Computed values

* free-standing (001) slab of polar orthorhombic (Pca21) Hf0.5Zr0.5O2 with 6 cation layers, polar axis c, Hf and Zr in alternate planes, 1×2 cell, with 2 × (OH⁻ added on the positive face and H⁺ added on the negative face), doped with 1 Ti for Hf per 53 Å² cell, dopants in the outermost cation layer at the polarization's negative face: one-shot HSE06 on r²SCAN+rVV10 orbitals and geometries (remark: not checked against measurements; sensitive to the arrangement of H; the k-mesh can miss a band edge) ionisation energy (polarization's positive face) 7.50 eV, ionisation energy (polarization's negative face) 7.86 eV, electron affinity (polarization's positive face) 2.19 eV, electron affinity (polarization's negative face) 2.55 eV, calculated band gap (counting any surface states) 5.3 eV
* wurtzite ZnO (space group P63mc), Cr on Zn's site, with the pure elements as reservoirs: HSE06 hybrid DFT (remark: a hybrid suits this metal reservoir poorly; not checked against measurements) formation energy with Fermi level in mid gap -1.32 eV, most stable charge with Fermi level in mid gap 2 e, formation energy with Fermi level at valence band top (charge +2) -3.87 eV, formation energy with Fermi level at valence band top (charge +1) -2.37 eV
* amorphous Si3N4 with 4.3 NH2 and 4.3 NH per nm², reaction N-H* + Hf(OiPr)4 → N-Hf(OiPr)3* + iPrOH (Hf(OiPr)4 = tetraisopropoxohafnium) at a full inhibitor layer of acetic acid (bound by AcOH + NH2* → C2H3O2* + NH3; 4.3 per nm²), 1.16 nm² cell, gas at 10 Pa: transition-state theory on HSE06-D3(BJ)//r²SCAN+rVV10 (remark: not checked against measurements; crowded by its periodic images; its edge-sharing tetrahedra may be unusually reactive; one patch of a glass that a learned potential made; the slab has a lower form; with estimated vibrations) log10 of the net rate per site in s⁻¹, ignoring competing reactions (150 °C) -16.4, log10 of the net rate per site in s⁻¹, ignoring competing reactions (250 °C) -14.6, log10 of the net rate per site in s⁻¹, ignoring competing reactions (350 °C) -13.3
* clean 2×1-reconstructed Si(001) surface with one Sb impurity just beneath the reaction site, reaction AsH3(g) → AsH2* + H* (dissociative adsorption) at the two atoms of one dimer (bare Si and bare Si), in-plane supercell area 2.36 nm²: r²SCAN+rVV10 zero-point correction to the transition-state energy (relative to the separated reactants) -0.01 eV, zero-point correction to the reaction energy (from the separated reactants to the product) 0.07 eV
* ZnCl2⁻ formation by DEA to ZnCl2(py) with loss of pyridine in the gas phase, py: pyridine: ωB97M-V//ωB97X-D3(BJ) (remark: not checked against measurements) thermochemical threshold energy at 0 K -0.01 eV
* MgO (space group No. 225), Na_i center, lowest-energy state along the hop path: HSE06 hybrid DFT (remark: a rival form or path lies close; not checked against measurements) relaxation volume (charge +1, Fermi level at the valence band top) 20.3 Å³, relaxation volume (charge +1, Fermi level at the conduction band bottom) 30.6 Å³
* amorphous ternary oxide containing indium and zinc in a mole ratio of 1 to 5, H atom (of a hydroxyl; nearest O at 0.991 and 1.79 Å; its O has Zn at 2.01 Å (which has 4 O), Zn at 2.08 Å (5 O), In at 2.25 Å (5 O)) at interstitial H (charge +1; as a hydroxyl; nearest metals Zn at 2.4 Å, In at 2.8 Å, Zn at 2.8 Å, Zn at 2.8 Å and In at 2.9 Å): LAK on r²SCAN geometries (remark: such values missed their lab check, which had only other elements; a learned potential made the glass; includes a lasting rearrangement of the glass) quadrupole coupling C_Q of ²H 0.217 MHz, field-gradient asymmetry η 0.02
* the gas-phase dissociative electron attachment e⁻ + P(SiH3)2 → P(SiH3)⁻ + SiH3: CCSD(T)//ωB97X-D3(BJ) (remark: not checked against measurements) thermochemical threshold energy at 0 K 1.23 eV
* gaseous SnMe2(OH)2, name: dihydroxodimethyltin: binary-encounter-Bethe (BEB) theory on Hartree-Fock orbitals with an ωB97M-V threshold (remark: not checked against measurements) electron-impact ionization rate coefficient (Maxwellian electrons, kT = 2 eV) 1.8e-16 m³/s, electron-impact ionization rate coefficient (Maxwellian electrons, kT = 3 eV) 1.7e-15 m³/s, electron-impact ionization rate coefficient (Maxwellian electrons, kT = 5 eV) 1.3e-14 m³/s, electron-impact ionization rate coefficient (Maxwellian electrons, kT = 10 eV) 7.8e-14 m³/s
* gaseous ZnEt(iBu), name: ethyl(isobutyl)zinc: ωB97X-D3(BJ) Zn-C distance (center to ligand) 1.957 Å, C-Zn-C angle 178 degrees
* amorphous indium gallium zinc oxide with an atomic ratio of In:Ga:Zn = 2:1:1, In atom (with a share of the trapped electrons; neighbours O at 2.13, 2.16, 2.17 and 2.39 Å; nearest metal Zn at 2.88 Å; 1.91 Å from the defect) at an O vacancy (charge 0; the missing O was bonded to 2 In and 2 Zn; nearest metals Zn at 1.6 Å, In at 1.9 Å, In at 2.2 Å, Zn at 2.4 Å and In at 3.5 Å): LAK ΔSCF on r²SCAN geometries (remark: not checked against measurements; a learned potential made the glass) core-level In 3d binding-energy shift (relative to its element's mean in the defect-free film) 0.07 eV
* gaseous WF4(OH), name: tetrafluoro(hydroxo)tungsten: ωB97X-D3(BJ) Hirshfeld charge on the W atom 0.90 e, least positive Hirshfeld charge on one F atom -0.26 e, most positive Hirshfeld charge on one F atom -0.17 e, Hirshfeld charge on the hydroxo ligand -0.07 e, Hirshfeld spin population on the W atom 0.78, lowest Hirshfeld spin population on one F atom 0.01